Calculated properties

compound	symmetry	system	theory	remark	principal ¹⁴N hyperfine value (smallest in size) [MHz]	principal ¹⁴N hyperfine value (middle in size) [MHz]	principal ¹⁴N hyperfine value (largest in size) [MHz]	core-polarization part of the isotropic ¹⁴N hyperfine coupling [MHz]
beta-Si3N4	No. 176	N-on-Si antisite (N(Si)), charge +2, spin 1/2, about Cs symmetry, nucleus: N with 3 N at 1.33 to 1.35 Å, part of the defect, 2.58 Å from the atom with the most spin	HSE06	-	0.26	-0.30	-0.42	-0.01
2H-AlN	-	Si incorporated on the N sublattice (Si(N)), charge +1, spin 1, about Cs symmetry, nucleus: N with 4 Al at 1.87 to 1.91 Å, 3.14 Å from the atom with the most spin, mean of 2 alike	HSE06	-	4.20	4.21	10.3	-1.90
wurtzite GaN	-	B–B defect pair (B(Ga)–B(Ga)), charge +1, spin 1/2, about C1 symmetry, nucleus: N with 1 B at 1.60 Å and 2 Ga at 2.00 to 2.01 Å, with the most spin	HSE06	-	-4.52	-5.48	111	-39.5
sinoite (Si2N2O)	-	O vacancy (V(O)), charge +1, spin 1/2, about Cs symmetry, nucleus: N with 3 Si at 1.70 to 1.75 Å, 1.7 Å from the atom with the most spin, mean of 2 alike	HSE06	this charge is never the stable one	14.1	14.3	22.0	-2.22